Simulation summary

At the PBE0-D3(BJ)//ωB97X-D3(BJ) level, the vapor-phase ligand metathesis of RhCl(PF3)2 with SiH2Cl2 giving RhH(PF3)2 and SiHCl3 (remark: not checked against measurements) shows an enthalpy of reaction at 298 K of 1.6 kJ/mol.
According to PBE0-D3(BJ), the gas-phase reaction BiH2I → BiH + HI (remark: not checked against measurements; spin-orbit coupling is treated only roughly) has a reaction enthalpy at 298 K of 113.8 kJ/mol and a ΔrS(298 K, 1 bar) of 114 J/(mol K).